Relaxed structures from a DFT study of an N vacancy near the interface of amorphous Al2O3 on amorphous Si3N4

They can include metastable forms and reference structures, such as a clean host or a free molecule. Learned potentials proposed many of the starting structures, and made any amorphous part.

A periodic cell (Al52N71O78Si54, net moment 1 μB), relaxed in r2SCAN:
255
Lattice="11 0 0 0 11 0 0 0 22.616" pbc="T T T"
Si 5.877 1.068 0.116
N 6.569 2.652 0.227
O 0.13 4.702 0.242
Si 0.871 6.178 0.162
N 4.52 4.839 0.262
N 10.729 1.9 0.415
N 0.098 10.227 0.433
O 10.998 7.511 0.499
Si 10.108 8.879 0.708
Al 1.989 9.859 0.726
N 2.32 3.171 0.787
Si 5.982 4.178 0.754
Al 8.814 2.383 0.981
O 8.372 0.664 1.149
Si 3.224 1.68 1.056
N 2.197 6.011 1.195
N 1.993 0.58 1.295
Si 3.152 4.589 1.275
Si 3.298 7.305 1.422
N 6.731 9.31 1.376
Si 0.333 0.641 1.508
N 8.778 6.037 1.654
N 2.473 8.674 2.017
Si 7.188 10.902 2.045
N 9.477 8.985 2.249
N 6.435 4.654 2.329
N 4.685 6.995 2.404
N 4.174 1.788 2.514
Si 5.827 8.37 2.524
Si 8.684 7.482 2.624
N 8.847 3.174 2.688
Si 8.15 4.745 2.663
Si 5.122 0.376 3.043
N 3.707 4.427 2.952
N 10.889 0.34 3.125
N 4.795 9.609 3.136
Si 5.1 5.443 3.164
N 7.098 7.505 3.304
Si 3.138 9.34 3.457
Si 9.639 10.16 3.553
N 8.059 10.836 3.64
Si 3.419 2.872 3.7
N 1.707 2.506 3.945
N 2.738 10.955 3.902
N 9.507 7.214 4.041
Si 1.276 0.854 4.076
N 0.377 4.944 4.122
Si 8.864 3.116 4.444
N 8.424 4.989 4.442
N 5.625 0.72 4.611
Si 10.162 5.827 4.699
Si 7.225 6.46 4.69
N 5.695 5.654 4.781
Si 7.237 0.451 5.017
Si 0.731 3.578 4.959
N 2.725 8.82 5.122
N 10.01 9.532 5.142
N 7.681 2.221 5.305
N 4.037 2.79 5.344
N 10.249 2.798 5.483
Si 9.341 7.989 5.569
Si 2.671 10.526 5.591
N 1.122 0.3 5.722
Si 4.887 1.395 5.934
N 7.634 7.5 5.972
N 10.254 6.701 6.218
Si 5.199 5.547 6.415
N 7.197 10.318 6.372
Si 10.848 10.433 6.359
N 1.501 3.73 6.505
Si 2.945 7.853 6.479
N 3.787 0.291 6.625
Si 3.171 3.452 6.683
N 4.631 7.259 6.708
Si 7.179 2.931 6.816
N 3.783 4.969 7.042
N 9.712 0.518 7.061
Si 7.184 8.673 7.088
N 6.049 1.665 7.208
Si 10.036 2.178 7.17
N 1.843 6.744 7.238
N 6.282 4.407 7.265
Si 0.164 6.517 7.581
N 0.435 9.437 7.624
Si 8.349 10.699 7.576
N 8.774 9.004 7.701
N 8.628 2.908 7.824
N 3.186 8.988 7.848
N 3.491 2.537 8.121
Si 0.876 3.93 8.13
Si 3.514 0.843 8.224
Si 2.931 5.845 8.243
Si 4.556 8.006 8.238
N 0.254 2.386 8.472
N 10.692 5.077 8.471
N 6.182 8.428 8.565
Si 10.158 8.866 8.632
Si 1.82 9.657 8.633
N 2.04 0.325 8.831
Si 6.262 1.14 8.847
Si 6.044 4.09 9.044
N 10.679 7.373 8.984
N 7.605 0.064 9.076
N 2.148 4.603 9.069
N 4.762 0.501 9.38
N 3.823 6.886 9.391
Si 8.302 3.272 9.484
N 6.712 2.578 9.592
Si 3.263 3.436 9.594
N 7.513 4.845 9.583
Si 1.18 1.545 9.684
N 4.667 4.316 10.01
Si 10.591 6.035 9.959
N 9.921 9.8 9.99
Si 6.196 8.454 10.3
N 1.607 9.153 10.271
Si 8.39 10.344 10.449
N 2.337 2.458 10.632
Al 3.07 8.125 10.7
N 9.362 3.099 10.826
Si 7.67 5.765 10.91
O 9.229 6.192 10.946
O 6.295 6.764 10.859
N 4.704 9.117 10.855
Si 4.584 10.862 10.945
N 0.276 0.847 10.982
Al 4.568 5.814 11.05
Si 0.309 10.057 10.965
O 0.733 5.92 11.07
N 7.483 9.057 11.208
Si 9.847 1.621 11.568
N 8.657 0.459 11.675
O 3.257 0.111 11.94
O 3.437 6.916 11.956
N 5.682 0.453 12.118
Al 2.651 1.768 12.312
Al 9.233 4.036 12.426
O 7.663 4.994 12.447
O 0.008 9.606 12.444
O 4.967 5.174 12.804
Al 0.946 5.815 12.773
Al 7.356 0.319 12.888
Al 7.303 8.468 12.982
O 3.989 2.781 13.075
O 9.834 2.35 13.191
O 10.562 4.74 13.276
Al 5.354 1.777 13.426
O 1.985 4.451 13.354
Al 4.73 10.258 13.387
Al 4.295 7.278 13.489
O 6.158 7.253 13.494
O 1.436 1.711 13.71
O 1.15 7.21 13.712
Al 9.942 9.723 13.727
Al 6.489 5.498 13.822
O 8.885 8.264 13.799
O 7.09 1.794 13.923
Al 0.618 3.369 13.911
Al 3.679 4.411 13.934
O 3.923 8.883 13.939
O 6.617 9.861 13.886
O 8.748 10.912 14.246
O 4.48 0.61 14.476
Al 8.809 1.717 14.835
O 3.813 6.173 14.781
O 0.273 9.859 14.913
Al 1.005 0.534 15.043
Al 0.889 8.199 15.034
O 7.87 5.965 15.082
O 5.959 4.282 15.155
Al 8.827 7.413 15.395
O 8.754 3.423 15.496
Al 7.474 10.263 15.548
O 10.51 1.263 15.698
O 0.554 3.573 15.687
O 3.391 3.682 15.656
O 10.534 7.383 15.964
O 2.342 0.127 16.103
Al 4.258 0.261 16.191
Al 7.473 4.567 16.184
Al 3.106 6.762 16.248
O 2.202 8.279 16.209
O 8.111 8.767 16.316
O 8.174 0.864 16.423
O 6.031 10.694 16.419
Al 4.951 3.464 16.504
O 1.758 5.68 16.603
Al 10.075 3.565 16.655
Al 1.977 3.927 16.686
O 4.877 1.763 16.89
Al 0.171 6.287 17.2
Al 9.93 0.793 17.34
Al 6.619 1.306 17.274
Al 2.336 9.72 17.271
O 6.822 3.188 17.356
O 9.792 5.173 17.36
O 6.81 5.665 17.56
O 4.166 6.81 17.647
O 3.99 10.111 17.586
O 9.607 2.47 17.97
O 9.596 10.169 18.024
O 4.549 4.156 18.1
Al 5.862 6.965 18.221
Al 8.233 8.935 18.196
O 0.506 0.783 18.335
O 1.502 3.409 18.308
O 6.373 8.599 18.281
O 1.364 9.251 18.619
Al 5.428 10.089 18.621
O 6.713 0.381 18.812
Al 6.314 4.325 18.753
O 0.818 6.422 18.82
O 8.99 7.414 18.792
Al 3.677 6.182 19.281
Al 10.991 10.266 19.271
Al 1.48 1.896 19.399
Al 9.193 5.745 19.361
Al 9.217 3.133 19.529
O 7.92 4.449 19.603
O 3.268 1.761 19.674
Al 4.02 3.341 19.652
O 10.351 4.449 19.786
O 5.393 6.129 19.825
Al 1.105 4.793 19.935
Al 1.284 7.802 19.877
O 2.951 4.765 19.988
O 3.101 7.677 19.993
O 8.05 9.433 20.009
O 4.518 10.131 20.146
Al 7.928 0.267 20.234
O 5.704 3.395 20.191
O 9.807 0.255 20.423
O 8.124 2.067 20.37
O 10.861 8.763 20.408
Al 9.204 8.165 20.588
O 1.401 0.505 20.683
Al 3.309 0.301 20.924
O 1.055 3.112 20.922
O 9.083 6.434 21.074
Al 7.219 3.378 21.229
O 1.142 6.295 21.171
Al 4.105 8.676 21.167
O 5.934 8.081 21.465
O 6.768 0.03 21.653
Al 10.938 0.504 21.687
Al 5.335 6.326 21.847
O 2.836 9.719 21.846
O 6.835 5.245 22.206
Al 7.039 9.261 22.204
O 8.777 3.724 22.296
O 8.83 8.763 22.277
N 4.206 1.141 22.359
Al 8.7 5.483 22.516
O 3.927 7.441 22.5
Si 0.812 3.22 22.58

A periodic cell (Al52N71O78Si54, charge +3), relaxed in r2SCAN:
255
Lattice="11 0 0 0 11 0 0 0 22.616" pbc="T T T"
Si 0.802 3.225 0.004
N 4.543 4.839 0.25
Si 0.876 6.177 0.163
N 6.617 2.666 0.301
O 0.121 4.716 0.265
N 10.744 1.901 0.465
N 0.105 10.236 0.461
O 0.009 7.52 0.564
Si 10.117 8.883 0.656
Al 1.984 9.851 0.719
N 2.314 3.185 0.82
Si 6.014 4.218 0.772
O 8.473 0.58 1.036
Si 3.219 1.699 1.044
Al 8.763 2.359 1.008
N 2.201 6.007 1.19
N 2.035 0.556 1.331
Si 3.164 4.599 1.264
N 6.655 9.44 1.279
Si 3.29 7.302 1.387
Si 0.376 0.652 1.533
N 8.802 6.074 1.659
N 2.437 8.649 2.011
Si 7.884 10.397 1.956
N 9.301 9.156 2.186
N 6.461 4.716 2.328
N 4.694 7.041 2.367
N 4.169 1.806 2.506
Si 5.825 8.421 2.469
Si 8.691 7.491 2.631
N 8.84 3.183 2.692
Si 8.174 4.769 2.661
N 3.731 4.471 2.934
N 4.763 9.623 3.093
N 10.99 0.322 3.172
Si 5.115 5.488 3.15
N 7.104 7.581 3.271
Si 4.534 0.329 3.351
Si 3.118 9.216 3.464
N 8.12 10.843 3.619
Si 3.447 2.946 3.699
Si 9.744 10.206 3.671
N 1.749 2.521 3.954
N 9.614 7.324 3.989
N 2.889 10.947 3.955
Si 1.362 0.877 4.131
N 0.386 4.957 4.092
Si 8.883 3.138 4.44
N 8.443 5.072 4.412
N 5.61 0.736 4.555
Si 10.193 5.883 4.655
Si 7.201 6.501 4.673
N 5.687 5.7 4.762
Si 7.226 0.489 4.964
Si 0.742 3.608 4.96
N 2.706 8.772 5.093
N 10.075 9.547 5.187
N 7.678 2.242 5.268
N 4.068 2.824 5.335
N 10.266 2.812 5.467
Si 9.353 8.017 5.593
N 1.214 0.236 5.722
Si 2.754 10.441 5.706
Si 4.935 1.446 5.941
N 7.639 7.546 5.927
N 10.252 6.705 6.194
N 7.228 10.357 6.31
Si 5.202 5.571 6.411
Si 10.897 10.457 6.406
N 1.515 3.743 6.498
Si 2.914 7.797 6.462
N 3.867 0.312 6.629
Si 3.186 3.478 6.686
N 4.621 7.283 6.674
Si 7.205 2.965 6.804
N 9.747 0.551 7.036
N 3.788 4.998 7.041
Si 7.182 8.713 7.062
N 6.092 1.691 7.191
Si 10.06 2.209 7.174
N 6.294 4.435 7.236
N 1.818 6.727 7.236
Si 8.371 10.733 7.534
Si 0.137 6.505 7.579
N 8.794 9.026 7.641
N 0.436 9.443 7.647
N 8.65 2.944 7.799
N 3.151 9.027 7.75
N 3.521 2.558 8.112
Si 0.894 3.94 8.137
Si 3.549 0.868 8.232
Si 4.543 8.05 8.197
Si 2.931 5.86 8.258
N 0.281 2.392 8.461
N 10.697 5.071 8.474
N 6.172 8.471 8.524
Si 10.145 8.871 8.636
Si 1.822 9.673 8.636
N 2.068 0.34 8.814
Si 6.29 1.167 8.842
N 7.626 0.082 9.035
Si 6.06 4.125 9.031
N 10.634 7.366 8.969
N 2.161 4.61 9.074
N 4.791 0.528 9.377
N 3.808 6.945 9.357
Si 8.323 3.313 9.466
N 6.733 2.613 9.568
Si 3.286 3.451 9.599
N 7.53 4.885 9.553
Si 1.202 1.552 9.685
N 4.681 4.357 9.994
Si 10.597 6.038 9.967
N 9.914 9.804 9.988
Si 6.183 8.478 10.274
N 1.607 9.162 10.261
Si 8.387 10.367 10.434
N 2.366 2.46 10.63
Al 3.07 8.143 10.707
N 9.381 3.126 10.802
O 6.293 6.789 10.841
N 4.694 9.144 10.83
Si 7.67 5.786 10.899
Si 4.586 10.889 10.942
N 0.279 0.858 10.967
O 9.244 6.168 10.971
Si 0.308 10.069 10.961
Al 4.582 5.827 11.074
O 0.754 5.948 11.063
N 7.466 9.087 11.184
Si 9.848 1.644 11.55
N 8.647 0.491 11.651
O 3.257 0.121 11.95
O 3.443 6.931 11.952
N 5.67 0.483 12.118
Al 2.651 1.786 12.328
Al 9.237 4.079 12.393
O 7.64 5.004 12.426
O 0.025 9.621 12.445
O 4.95 5.176 12.816
Al 0.955 5.828 12.771
Al 7.345 0.335 12.867
Al 7.27 8.488 12.957
O 3.972 2.796 13.131
O 9.831 2.371 13.172
O 10.563 4.762 13.267
Al 5.35 1.793 13.441
O 1.984 4.465 13.383
Al 4.685 10.284 13.372
Al 4.264 7.304 13.505
O 6.13 7.271 13.486
O 1.422 1.73 13.717
O 1.169 7.212 13.726
Al 9.929 9.731 13.704
Al 6.471 5.515 13.8
O 8.86 8.283 13.769
O 7.084 1.801 13.925
Al 0.603 3.388 13.908
O 3.888 8.909 13.946
O 6.593 9.877 13.874
Al 3.675 4.431 13.969
O 8.736 10.919 14.221
O 4.476 0.619 14.488
Al 8.8 1.723 14.789
O 3.783 6.191 14.8
O 0.241 9.868 14.925
Al 0.982 0.545 15.033
O 7.861 5.972 15.043
Al 0.882 8.216 15.028
O 5.937 4.291 15.172
Al 8.8 7.428 15.348
O 8.749 3.428 15.458
Al 7.436 10.26 15.517
O 10.494 1.294 15.699
O 0.542 3.632 15.697
O 3.389 3.753 15.771
O 10.502 7.374 15.934
O 2.308 0.141 16.112
Al 7.488 4.576 16.125
Al 4.226 0.261 16.189
O 2.175 8.275 16.238
Al 3.095 6.767 16.28
O 8.082 8.765 16.304
O 8.157 0.848 16.392
Al 4.963 3.466 16.544
O 6.008 10.663 16.459
Al 10.047 3.537 16.631
Al 1.932 3.944 16.733
O 1.757 5.711 16.785
O 4.893 1.762 16.879
Al 6.622 1.296 17.244
Al 0.108 6.279 17.163
Al 9.875 0.77 17.315
O 6.877 3.192 17.348
Al 2.279 9.733 17.282
O 9.736 5.146 17.382
O 6.821 5.695 17.519
O 3.937 10.119 17.591
O 4.188 6.72 17.669
O 9.563 2.449 17.945
O 9.482 10.187 18.107
Al 5.872 6.97 18.231
Al 8.157 8.942 18.163
O 0.445 0.75 18.321
O 4.703 4.021 18.289
O 6.338 8.617 18.314
O 1.429 3.411 18.353
O 1.296 9.232 18.631
Al 5.398 10.123 18.582
Al 6.424 4.378 18.658
O 6.714 0.408 18.803
O 0.412 6.45 18.89
O 8.841 7.464 18.869
Al 9.438 5.836 19.346
Al 3.697 6.12 19.307
Al 10.939 10.266 19.306
Al 1.415 1.856 19.373
Al 9.165 3.142 19.468
O 3.193 1.688 19.619
Al 4.017 3.221 19.747
O 7.849 4.441 19.694
O 10.322 4.367 19.843
O 5.415 6.06 19.857
O 3.033 7.618 19.945
Al 1.191 7.783 19.868
Al 1.087 4.683 19.975
O 2.946 4.7 19.987
O 4.475 10.125 20.126
Al 7.917 0.332 20.213
O 7.891 9.479 20.21
O 8.163 2.112 20.428
O 9.76 0.246 20.458
O 10.795 8.773 20.453
O 5.596 2.816 20.592
Al 9.124 8.18 20.616
O 1.324 0.473 20.673
Al 3.206 0.255 20.881
O 1.068 3.08 20.974
O 9.175 6.437 21.088
Al 4.044 8.652 21.112
O 1.132 6.271 21.167
Al 7.363 3.491 21.304
O 5.87 8.1 21.445
O 6.633 0.257 21.568
Al 10.885 0.525 21.715
Al 5.347 6.342 21.839
O 2.792 9.697 21.825
Si 5.689 1.606 21.942
Al 6.957 9.396 22.001
O 6.87 5.254 22.192
N 4.107 1.195 22.282
O 8.79 8.741 22.329
O 8.818 3.75 22.39
Al 8.789 5.513 22.535
O 3.885 7.429 22.463

A periodic cell (Al52N71O78Si54, charge +3), relaxed in r2SCAN:
255
Lattice="11 0 0 0 11 0 0 0 22.616" pbc="T T T"
Si 6.076 1.117 0.193
N 6.77 2.705 0.226
N 4.522 4.785 0.242
Si 0.843 6.156 0.195
O 0.154 4.664 0.32
N 10.673 1.882 0.471
N 0.104 10.224 0.487
O 10.968 7.494 0.64
Si 6.015 4.213 0.734
Si 10.104 8.874 0.681
Al 2.018 9.845 0.724
N 2.346 3.118 0.769
Al 8.896 2.74 0.89
Si 3.286 1.661 1.077
N 2.194 5.969 1.189
N 2.034 0.564 1.311
Si 3.154 4.553 1.256
N 6.669 9.016 1.268
Si 3.27 7.261 1.397
Si 0.384 0.641 1.549
O 6.784 0.587 1.615
N 8.72 6.085 1.627
N 2.435 8.627 2.014
Si 7.516 10.224 2.143
N 9.206 9.192 2.167
N 6.415 4.671 2.324
N 4.604 6.946 2.451
Si 5.754 8.245 2.506
N 4.165 1.775 2.567
Si 8.607 7.484 2.623
N 8.847 3.222 2.66
Si 8.116 4.794 2.661
N 3.686 4.405 2.943
N 4.783 9.57 3.089
N 10.962 0.301 3.173
Si 5.067 5.401 3.188
Si 4.548 0.283 3.371
N 7.054 7.492 3.352
Si 3.122 9.177 3.47
Si 3.418 2.897 3.728
Si 9.71 10.175 3.658
N 8.083 10.776 3.675
N 9.605 7.322 3.941
N 1.722 2.478 3.96
N 2.889 10.904 3.96
Si 1.353 0.833 4.141
N 0.368 4.917 4.064
Si 8.869 3.148 4.436
N 8.425 5.056 4.407
N 5.592 0.689 4.595
Si 10.204 5.885 4.613
Si 7.17 6.431 4.734
N 5.666 5.609 4.793
Si 7.205 0.477 5.019
Si 0.721 3.58 4.957
N 2.71 8.73 5.095
N 10.066 9.52 5.176
N 7.658 2.241 5.257
N 4.042 2.789 5.356
N 10.241 2.796 5.462
Si 9.343 7.991 5.572
N 1.206 0.191 5.723
Si 2.748 10.395 5.724
Si 4.91 1.415 5.967
N 7.642 7.495 5.959
N 10.267 6.69 6.154
N 7.212 10.321 6.338
Si 5.177 5.525 6.441
Si 10.88 10.425 6.405
N 1.49 3.715 6.495
Si 2.91 7.757 6.465
N 3.848 0.28 6.65
Si 3.159 3.444 6.702
N 4.615 7.244 6.682
Si 7.188 2.943 6.816
N 9.726 0.525 7.023
N 3.762 4.961 7.059
Si 7.181 8.675 7.085
N 6.089 1.656 7.197
Si 10.039 2.183 7.177
N 1.808 6.692 7.228
N 6.278 4.403 7.26
Si 0.125 6.476 7.559
N 0.424 9.422 7.648
Si 8.363 10.701 7.556
N 3.137 8.995 7.745
N 8.789 9 7.652
N 8.632 2.914 7.809
N 3.503 2.526 8.12
Si 0.866 3.914 8.138
Si 4.533 8.02 8.206
Si 3.533 0.837 8.255
Si 2.908 5.831 8.271
N 0.26 2.361 8.46
N 10.668 5.047 8.456
N 6.164 8.436 8.535
Si 10.14 8.845 8.642
Si 1.809 9.643 8.641
N 2.049 0.309 8.822
Si 6.278 1.133 8.858
N 10.636 7.339 8.947
N 7.62 0.054 9.054
Si 6.047 4.091 9.056
N 2.132 4.579 9.076
N 4.78 0.502 9.397
N 3.788 6.918 9.356
Si 8.309 3.28 9.485
N 6.72 2.579 9.583
Si 3.261 3.425 9.604
N 7.516 4.848 9.576
Si 1.181 1.523 9.691
N 4.657 4.33 9.994
Si 10.576 6.02 9.956
N 9.902 9.773 9.993
Si 6.174 8.446 10.289
N 1.593 9.13 10.263
Si 8.377 10.334 10.455
N 2.339 2.436 10.628
Al 3.06 8.115 10.713
N 9.368 3.097 10.818
O 6.281 6.758 10.836
N 4.682 9.113 10.822
Si 7.668 5.768 10.91
O 9.225 6.194 10.942
N 0.262 0.828 10.973
Si 0.295 10.038 10.969
Si 4.579 10.854 10.967
Al 4.584 5.795 11.085
O 0.732 5.922 11.051
N 7.455 9.057 11.201
Si 9.839 1.615 11.569
N 8.644 0.454 11.674
O 3.245 0.105 11.947
O 3.445 6.903 11.951
N 5.671 0.443 12.143
Al 2.643 1.763 12.322
Al 9.228 4.033 12.427
O 7.659 4.998 12.44
O 10.997 9.588 12.446
O 4.974 5.143 12.798
Al 0.944 5.814 12.76
Al 7.351 0.329 12.903
Al 7.281 8.48 12.988
O 3.975 2.772 13.081
O 9.815 2.348 13.188
O 1.985 4.452 13.348
O 10.561 4.74 13.271
Al 5.349 1.787 13.439
Al 4.726 10.273 13.431
Al 4.276 7.296 13.492
O 6.134 7.258 13.474
O 1.422 1.718 13.713
O 1.173 7.206 13.698
Al 9.924 9.74 13.725
Al 6.478 5.506 13.814
O 8.867 8.282 13.795
O 7.083 1.809 13.928
Al 0.623 3.382 13.919
Al 3.675 4.405 13.933
O 3.899 8.896 13.945
O 6.601 9.868 13.92
O 8.732 10.928 14.256
O 4.498 0.625 14.522
Al 8.801 1.735 14.832
O 3.814 6.168 14.769
O 0.262 9.871 14.909
Al 0.993 0.542 15.041
Al 0.886 8.212 15.002
O 7.853 5.985 15.079
O 5.941 4.293 15.162
Al 8.823 7.428 15.383
O 8.74 3.45 15.495
Al 7.451 10.286 15.566
O 10.504 1.272 15.711
O 0.548 3.595 15.703
O 3.382 3.674 15.662
O 10.535 7.39 15.946
O 2.323 0.143 16.12
Al 4.233 0.289 16.231
Al 7.45 4.587 16.17
Al 3.1 6.771 16.223
O 2.183 8.279 16.203
O 8.116 8.789 16.32
O 8.157 0.89 16.432
Al 4.937 3.474 16.509
O 6.022 10.688 16.517
Al 10.057 3.61 16.642
O 1.774 5.679 16.631
Al 1.978 3.922 16.7
O 4.872 1.779 16.944
Al 0.195 6.32 17.189
Al 9.916 0.828 17.346
Al 6.624 1.342 17.307
Al 2.315 9.717 17.259
O 6.813 3.22 17.369
O 9.796 5.216 17.389
O 6.821 5.701 17.564
O 4.158 6.847 17.63
O 3.952 10.132 17.626
O 9.613 2.507 17.959
O 4.534 4.194 18.108
O 9.531 10.226 18.096
Al 5.846 6.992 18.199
Al 8.207 8.953 18.172
O 1.553 3.405 18.349
O 6.381 8.617 18.302
O 0.487 0.804 18.4
O 1.323 9.25 18.604
Al 5.445 10.129 18.578
Al 6.306 4.368 18.741
O 0.83 6.436 18.831
O 9.033 7.485 18.779
O 6.741 0.422 18.86
Al 3.651 6.188 19.234
Al 9.21 5.777 19.287
Al 10.977 10.274 19.268
Al 1.514 1.894 19.437
Al 9.254 3.173 19.51
O 7.928 4.475 19.593
Al 4.025 3.386 19.659
O 3.31 1.796 19.781
O 10.361 4.492 19.786
O 5.367 6.115 19.801
Al 1.105 4.812 19.93
Al 1.282 7.823 19.867
O 2.945 4.799 20.032
O 3.09 7.683 19.997
O 7.98 9.431 20.113
Al 7.971 0.3 20.233
O 5.718 3.426 20.201
O 4.591 10.16 20.168
O 8.2 2.101 20.399
O 9.82 0.223 20.489
Al 9.233 8.194 20.543
O 10.889 8.797 20.46
O 1.469 0.528 20.758
O 1.017 3.104 20.944
Al 3.423 0.331 20.972
O 9.066 6.495 21.021
Al 4.113 8.678 21.135
Al 7.263 3.451 21.151
O 1.086 6.319 21.214
O 5.885 8.048 21.376
Al 10.989 0.486 21.697
O 6.934 0.069 21.78
Al 5.286 6.305 21.768
O 2.907 9.746 21.879
Al 7.045 9.204 22.007
O 8.845 3.913 22.19
O 6.808 5.3 22.193
O 8.843 8.752 22.276
N 4.394 1.079 22.503
Al 8.617 5.637 22.463
O 3.933 7.428 22.508
Si 0.827 3.209 22.586
